Experiment gives GaSb (cubic, F-43m) a bulk modulus of 55 GPa. Calculations on wurtzite GaSb (P63mc) with r2SCAN+rVV10 yield a B0 of 56 GPa.